Computed values

Task: estimate the r2SCAN+rVV10 result for SF₆ on the OH/H-terminated Si₀.₅Ge₀.₅(100) surface (OH on each dimer's Si, H on its Ge, on alternate sides of the row) (0.82 intact molecules per nm²) (remark: one random arrangement of the alloy; at best metastable, as a reacted form is lower in r2SCAN+rVV10).
Answer: shortest hydrogen bond (O-H···F, from the surface's H to the acceptor) 2.17 Å and largest change in S-F bond length on adsorption 0.018 Å

Task: estimate the LAK on r2SCAN geometries result for an In atom (bonded to 5 O at 2.08 to 2.30 Å) in amorphous oxide with a metal composition of In:Ga:Zn = 3:1:1 (quenched sample no. 5, free of defects) (remark: such values missed their lab check, which had only other elements; a learned potential made the glass).
Answer: quadrupole coupling C_Q of ¹¹⁵In -152 MHz

Task: estimate the r²SCAN result for a Hf–vacancy defect pair (Hf_Si–V_N) in β-N₄Si₃ (N site with Si coordination number 3 and average bond distance 1.73 Å, supercell moment 0 μB for charge -1, 1 μB for charge -2, metastable atomic arrangement for charge -2) (remark: such values missed their lab check).
Answer: emission width at 0 K (hole capture at charge -2) 0.52 eV

Q: What does r2SCAN molecular dynamics give for one impact of a neutral 15 eV Ar atom on freestanding graphene (0° incidence along the surface normal, b = 1.10 Å and b = 1.11 Å for two top-layer C atoms, T_s = 0 K) (remark: not checked against measurements; one trajectory, not a mean)?
A: The number of the slab's bonds left broken is 0.00.

Task: estimate the r²SCAN result for the N–vacancy complex in Re (P6₃/mmc, No. 194) (vacancy creation plus N insertion beside 5 Re, NH₃ dissociating to supply N and give off H₂) (remark: not checked against measurements).
Answer: solution energy (without zero-point energy) 3.41 eV and solution energy (with zero-point energy) 3.00 eV

Task: estimate the r²SCAN result for a Ga atom (bonded to 4 O; 3.72 Å from the defect) at interstitial H (charge +1; as a hydroxyl; nearest metals Ga at 2.4 Å, Zn at 2.5 Å, Zn at 2.6 Å, Ga at 2.7 Å and Ga at 3.0 Å) in amorphous Ga-Zn oxide (Ga:Zn = 2:1) (remark: not checked against measurements; a learned potential made the glass; includes a lasting rearrangement of the glass; without the cell's charged background, about 0.2 eV higher per unit of positive charge; with the core hole its sign may differ).
Answer: initial-state Ga 1s binding-energy shift (relative to its element's mean in the defect-free film) -0.20 eV and initial-state Ga 1s binding-energy shift (relative to the same atom without the defect) -0.09 eV

Task: estimate the harmonic transition-state theory on RPBE//rev-vdW-DF2 result for the reaction Al(CH3CH(CH2)CH3)3* → Al(CH3CH(CH2)CH3)2* + CH3CH(CH2)CH3* on Al/Sc-terminated Al3Sc(111) precovered with 2.0 (MeCp) per nm² (surface cell area 2.03 nm²) (remark: the surface itself rearranges; any barrier to entering the layer is left out; may be too fast, as any rise to the separated fragments isn't counted).
Answer: log10 of the reaction probability per collision from the gas (300 °C, if the layer doesn't block it) -26.4

Q: What does rev-vdW-DF2 give for Ir(C2H4)2(acac) adsorbed on Ir(111) precovered with 2.5 acac per nm² (1.61 nm² cell, acac: acetylacetonate) (remark: this method missed its lab check on clean surfaces; it may split as it lands; it binds differently on the clean surface)?
A: The change in adsorption energy from the clean surface (positive if weaker) is 1.58 eV.

Q: What does LAK on r2SCAN geometries give for an O atom (bonded to 3 Zn at 1.89 to 1.91 Å) in amorphous Ga-Zn oxide (Ga:Zn = 1:1) (defect-free, quenched sample 3) (remark: such values missed their lab check; a learned potential made the glass)?
A: The quadrupole coupling C_Q of ¹⁷O is 4.77 MHz.

Task: estimate the r2SCAN on HSE06 geometries result for a Hg-on-Ti substitution in rutile O₂Ti (charge -1, spin 1/2, about Ci symmetry, nucleus: Ti with 6 O at 1.91 to 1.99 Å, 3.56 Å from the atom with the most spin, mean of 2 alike) (remark: this charge is never the stable one; in a test radical the isotropic part was over 25% off the all-electron value).
Answer: isotropic ⁴⁷Ti hyperfine coupling a 0.18 MHz and axial ⁴⁷Ti hyperfine coupling b (A∥ = a + 2b) -0.32 MHz

Task: estimate the r²SCAN result for an O atom (bonded to 1 In and 2 Ga; 2.45 Å from the defect) at an O vacancy with one H 3.4 Å away (charge -1; as H on metal; the missing O was bonded to 3 In and 1 Ga; the metals nearest to the vacant site are Ga at 1.5 Å, Zn at 1.9 Å, Ga at 2.2 Å, Zn at 3.2 Å and Ga at 3.3 Å) in am-InGaZnO₄ (remark: not checked against measurements; a learned potential made the glass; metals trap two of the electrons, and in HSE06 such forms are almost never as stable as charge +1; without the cell's charged background, about 0.2 eV higher per unit of positive charge; with the core hole its sign may differ).
Answer: initial-state O 1s binding-energy shift (relative to its element's mean in the defect-free film) 0.52 eV and initial-state O 1s binding-energy shift (relative to the same atom without the defect) 0.09 eV

Task: estimate the DFT-LDA result for the anatase polymorph of TiO₂ with 2 Al and 1 Mo incorporated substitutionally at Ti sites for every 8 formula units (lowest in energy of the arrangements tried, cell shape and volume relaxed) (remark: the same calculation in r2SCAN+rVV10 missed its lab check; these methods wrongly put other TiO2 phases below rutile).
Answer: energy relative to the rutile phase -5.9 meV per formula unit

Task: estimate the optB88-vdW//rev-vdW-DF2 result for the reaction MoO2(acac)2* + O* → MoO2(acac)* + CH3C(O)2CHC(CH3)O* on Mo(321) precovered with 7.8 O per nm² (1.67 nm² cell, acac: acetylacetonate) (remark: the same calculation in rev-vdW-DF2 missed its lab check on clean surfaces' barriers; the layer rearranges into a higher form than its reference, and a lower one may exist; only an estimate, as no saddle converged).
Answer: activation barrier from the separately adsorbed reactants 2.90 eV

Task: estimate the RPBE//r2SCAN+rVV10 result for the reaction O-H* + SiCl4 → O-SiCl3* + HCl (first ligand exchange) on hydroxylated wurtzite ZnO(0001) bearing 5.6 bridging OH groups per nm² (1.08 nm² supercell) (remark: r2SCAN+rVV10 missed its lab check on barriers; the polar slab has an unscreened field; the saddle covers only part of the step).
Answer: activation barrier (from the adsorbed state) 0.35 eV and transition-state energy (relative to the separated reactants) 0.06 eV

Q: What does dielectric-dependent r2SCAN hybrid on r2SCAN geometries give for Ge substituting for Ga at an a-type threading edge dislocation (TED) in GaN (P6₃mc, No. 186) (Burgers vector 1/3⟨11-20⟩, line along [0001], glide plane (1-100), core structure: 8 ring, one defect per 10.4 Å of line) (remark: the same calculation in r2SCAN missed its lab check in Si; the clean core has a lower form, which was corrected for)?
A: The binding energy to the dislocation (positive if they attract, charge +1) is 0.55 eV.

Q: What does harmonic transition-state theory on r2SCAN+rVV10//rev-vdW-DF2 give for RuOF₄(ads) → RuOF₃(ads) + F(ads) on Ru(0001) at an Al precoverage of 13.8 nm⁻² (surface cell area 1.02 nm²) (remark: the same calculation in rev-vdW-DF2 missed its lab check on clean surfaces' barriers; may be too fast, as any rise to the separated fragments isn't counted; further bonds break past the saddle)?
A: The log10 of the reaction probability per collision from the gas (300 °C) is 0.0.

Q: What does r2SCAN+rVV10 give for the band of the Mo-O stretch of O bonded to Hf and Mo (one mode per cell) at the reacting site after the step O-MoO2Cl* + H2O → O-MoO2(OH)* + HCl (earlier: MoO2Cl2 binds at O-H and loses Cl as HCl) on hydroxylated m-HfO₂(1̄11) with 2.3 terminal and 2.3 bridging OH groups per nm² (cell area 1.3 nm²) (remark: not checked against measurements; the product may have lower forms)?
A: The infrared intensity (per cell, field normal to the surface) is 22 km/mol.

Task: estimate the r2SCAN+rVV10 result for sphalerite-structure AlN:(Mg,Ge) with 16.7 at.% Mg and 16.7 at.% Ge relative to all cations (fully relaxed, single Al₃₂Mg₈Ge₈N₄₈ SQS) (remark: not checked against measurements).
Answer: energy relative to the wurtzite phase 21.3 meV per formula unit

Q: What does GGA-PBEsol give for P migration along the Σ5 (310)[001] symmetric tilt grain boundary in fcc Rh (remark: the same calculation in r2SCAN missed its lab check)?
A: The migration barrier of the pair of substitutional P and a vacancy on Rh sites (along [001]) is 1.13 eV, the migration barrier of the pair of substitutional P and a vacancy on Rh sites (along [1-30]) is 1.13 eV, the migration barrier of the P interstitial or interstitialcy (along [001]) is 1.53 eV and the migration barrier of the P interstitial or interstitialcy (along [1-30]) is 1.82 eV.

Task: estimate the RPBE ΔSCF on r2SCAN+rVV10 geometries result for a surface Co atom (bonded to 7 Si, and to Br and Ti of the adsorbate; 0.3 Å below the adsorbate-free surface's top heavy atom) beside reacted TiBr4 (split into Br3Ti (on Co and Si) and Br (on Co and Si)) on Si-terminated bare CoSi₂(111) surface (outermost trilayer Si-Co-Si) (adsorbate coverage of 0.91 per nm²) (remark: its lab check passed, but had no case like this; other products may be lower).
Answer: core-level Co 2p3/2 binding-energy shift (relative to the substrate's own line) -0.12 eV

Task: estimate the GGA-PBEsol result for the band of the Si-O stretch of OH bonded to Si (2 modes per cell) at the reacting site before the step Mg-O-H* + Hf(NMe2)4 → Mg-O-Hf(NMe2)3* + HNMe2 (earlier: MgCp2 binds at O-H and loses Cp as CpH, then H2O replaces the grafted group's Cp with OH, releasing CpH) on α-cristobalite SiO2(101) with 4.9 single silanols per nm² (1.6 nm² cell) (remark: such values missed their lab check in r2SCAN+rVV10; other bonds also changed, which the equation doesn't show).
Answer: harmonic wavenumber (intensity-weighted mean) 878 cm-1

Task: estimate the LAK on r2SCAN geometries result for an O atom (bonded to 1 In and 2 Zn at 1.92 to 2.06 Å) in amorphous In-Zn oxide (In:Zn = 1:5) (defect-free, quenched sample 4) (remark: such values missed their lab check; a learned potential made the glass).
Answer: quadrupole coupling C_Q of ¹⁷O 4.60 MHz

Q: What does optB88-vdW on rev-vdW-DF2 geometries give for an ordered monolayer of the phosphonic acid C6H2F5O3P (R-PO(OH)2 → RPO3H* + ½ H2, R = pentafluorophenyl) on clean Ag(111) single-crystal surface (remark: this kind of calculation missed its lab check)?
A: The packing density with the lowest energy per molecule (out of 2.78, 3.47 and 3.97) is 3.97 molecules/nm².

Q: What does PBE0-D3(BJ) on r2SCAN+rVV10 geometries give for the reaction Se-Se + H2S → Se-SH + H-Se of one molecule with one Se-Se bond in GeSe₂ in non-crystalline form (bond length 2.35 Å at one typical site, Se under attack bonded to 1 Se and 1 Ge, leaving Se to 1 Se and 1 Ge, inclined 94° to the bond) (remark: barely checked against measurements; a learned potential made the glass; probably about 0.2 eV too low, to judge by coupled cluster on molecules; the highest of 2 saddles; leaves out any barrier to the bond's final parting; a higher saddle may lie on the way)?
A: The transition-state energy (relative to the free gas and the empty glass) is 1.29 eV and the activation barrier (from the molecule's lowest state beside the bond) is 1.75 eV.

Q: What does HSE06 on r2SCAN geometries give for a Ga atom (neighbours O at 1.86, 1.88, 1.99 and 2.02 Å; nearest metal Ga at 2.67 Å; 5.07 Å from the defect) with the most spin in its sphere at an O vacancy (charge +1; the missing O was bonded to 3 Ga; nearest metals Ga at 1.9 Å, Ga at 2.2 Å, Ga at 3.1 Å, Ga at 3.1 Å and Ga at 3.2 Å) in am-Ga₂O₃ (remark: a learned potential made the glass; this form is never the stable one in HSE06)?
A: The net s spin on the atom (in its PAW sphere) is 0.052 electrons, the net p spin on the atom (in its PAW sphere) is 0.065 electrons and the net d spin on the atom (in its PAW sphere) is 0.020 electrons.

Task: estimate the RPBE on rescaled r2SCAN geometries result for a free-standing [21̄1̄0] nanowire (d = 1.15 nm) of NTa₂ (P3̄m1, No. 164) (wire stoichiometry Ta₁₆N₈, 24 atoms in the 1D unit cell, temperature 300 K, axial current flow) (remark: not checked against measurements).
Answer: ballistic conductance 5.28 G₀, ballistic conductance per cross-sectional area 0.385 ×10¹⁵ S/m², ratio to the bulk's ballistic conductance per area 0.567, ratio to the bulk's conductivity (at the same constant relaxation time) 0.227 and share of the ballistic conductance in the majority spin channel 56 %

Task: estimate the r²SCAN result for a near-interface S–H complex (S on the Si site) in Si₃N₄/Si(001) (d_int = 3.3 Å (in Si, from interface #1)) (remark: one site in one model; includes a wider rearrangement of the stack; the same calculation in HSE06 missed its lab check).
Answer: transition level above valence band of Si (+1/0) 0.38 eV and transition level above valence band of Si (0/-1) 0.70 eV

Task: estimate the LAK on r2SCAN geometries result for an O atom (neighbours Ga at 1.92 Å (which has 5 O), In at 2.06 Å (5 O), In at 2.19 Å (5 O); 2.34 Å from the defect) at interstitial H (charge -1; as H on metal; nearest metals Zn at 1.6 Å, In at 1.9 Å, Zn at 2.4 Å, Zn at 2.5 Å and Ga at 2.9 Å) in amorphous oxide with a metal composition of In:Ga:Zn = 2:1:3 (remark: such values missed their lab check; a learned potential made the glass; usually not the lowest form at this charge).
Answer: quadrupole coupling C_Q of ¹⁷O 5.51 MHz and field-gradient asymmetry η 0.40

Task: estimate the r²SCAN result for the Ni_Cu-B_i pair in Cu (Fm3̄m, No. 225) (separated by 1.84 Å, 4 host atoms adjacent to both, 5 Cu around B, 108-site supercell) (remark: not checked against measurements; the lone B has another site of nearly the same energy).
Answer: binding energy (positive if they attract) 0.467 eV

Q: What does HSE06 on r2SCAN geometries give for an O atom (bonded to 1 In and 2 Ga; 3.75 Å from the defect) at interstitial H (charge -1; as H on metal; nearest metals Ga at 1.7 Å, Ga at 1.9 Å, In at 3.3 Å, Ga at 3.4 Å and Ga at 3.4 Å) in amorphous InGaO_x (In/Ga = 1/2) (remark: such values missed their lab check; a learned potential made the glass; usually not the lowest form at this charge)?
A: The quadrupole coupling C_Q of ¹⁷O is 4.77 MHz.

Task: estimate the ωB97M-V//ωB97X-D3(BJ) result for the gas-phase dissociative electron attachment e⁻ + Cu(allyl)2 → Cu(allyl)⁻ + allyl (remark: not checked against measurements).
Answer: thermochemical threshold energy at 0 K 0.80 eV

Task: estimate the HSE result for O interstitial in amorphous In-Zn-O (In:Zn = 2:1) (mean over 3 sites with 3 In + 1 Zn around the defect's anion) (remark: a learned potential made the glass; not checked against measurements; it may sooner change its charge at most sites; a lower hop is often missed).
Answer: lowest single-hop barrier (charge -2, the spare oxide ion moves on) 0.81 eV